Simulation summary

polar orthorhombic HfO2 (Pca2_1), Cr_i migration, path: the lowest for long-range travel along one line, charge +3 by DFT-r2SCAN (remark: the supercell may bias an open shell's anisotropy; not checked against measurements) → lowest principal value of the saddle's elastic dipole less the ground state's orientation average (positive if it expands the crystal) -18.3 eV, middle principal value of the saddle's elastic dipole less the ground state's orientation average (positive if it expands the crystal) -9.9 eV, highest principal value of the saddle's elastic dipole less the ground state's orientation average (positive if it expands the crystal) 11.6 eV
bare Ru(0001), reaction Hf(NMe2)4 → C8H23HfN4* + H* (by C-H scission; Hf(NMe2)4 = tetrakis(dimethylamido)hafnium) at a full inhibitor layer of iodoethane (bound by EtI → C2H4* + I* + ½ H2; 2.5 per nm²), less one molecule per cell,, 1.57 nm² cell by r2SCAN+rVV10 (remark: not checked against measurements; no path to this product was searched; the inhibitors move aside, over an unknown barrier) → reaction energy (from the separated reactants to the adsorbed products) -1.56 eV
amorphous InGaZnO4, O atom (neighbours Ga at 1.87 Å (which has 3 O), In at 2.12 Å (6 O), In at 2.21 Å (6 O); 3.26 Å from the defect) at an O vacancy holding one H (charge 0; as H on metal; the missing O was bonded to 2 Ga and 1 Zn; nearest metals Zn at 1.8 Å, Ga at 1.9 Å, Ga at 1.9 Å, Zn at 3.2 Å and In at 3.3 Å) by HSE06 on r2SCAN geometries (remark: a learned potential made the glass; it may ionize in a larger cell; this form is never the stable one in HSE06) → net s spin on the atom (in its PAW sphere) 0.007 electrons, net p spin on the atom (in its PAW sphere) 0.029 electrons
rearranged configuration of a-SiO2 with free surface OH after HF adsorption at 4.1 molecules/nm², reaction HF(g) → HF(surface, split or whole), 1.45 nm² supercell by RPBE//r2SCAN+rVV10 (remark: not checked against measurements; a rebuilt layer, which a real surface needn't reach; its edge-sharing tetrahedra may be unusually reactive; one patch of a glass that a learned potential made) → mean reaction energy (from zero up to this coverage) -1.13 eV, mean reaction energy (from 2.8 per nm² up to this coverage) -0.62 eV
bare Mo(110), reaction Hf(NMe2)4 → Hf(NMe2)3* + NMe2* (Hf(NMe2)4 = tetrakis(dimethylamido)hafnium) at a full inhibitor layer of ethanol (bound by EtOH → C2H5O* + ½ H2; 5.9 per nm²), 1.54 nm² cell, gas at 10 Pa by transition-state theory on r2SCAN+rVV10 (remark: not checked against measurements; with estimated vibrations) → log10 of the prefactor of the reaction from the adsorbed state in s⁻¹ (250 °C) 9.0, log10 of the rate constant of the reaction from the adsorbed state in s⁻¹ (250 °C) -18.7
amorphous Si3N4 with 4.3 × 10¹⁴ F/cm² and 4.3 × 10¹⁴ NH/cm², etch step (*N)3SiF + HF(g) + H2O(g) → (*N)2SiF2 + *NH + H2O(g) (HF breaking the Si-N back bond, with H2O as the proton's relay), reacting Si: initial d(Si-F) = 1.58 Å, d(Si-N) = 1.73, 1.77, 1.80 Å, 1.77 Å bond broken, 1.16 nm² supercell by HSE06-D3(BJ)//r2SCAN+rVV10 (remark: not checked against measurements; its edge-sharing tetrahedra may be unusually reactive; one patch of a glass that a learned potential made; one site of one small amorphous model; the surface is metastable, as it has a lower form) → reaction energy (from the separated reactants to the separated products) -0.75 eV, reaction energy (from the separated reactants to the adsorbed products, before desorption) -1.12 eV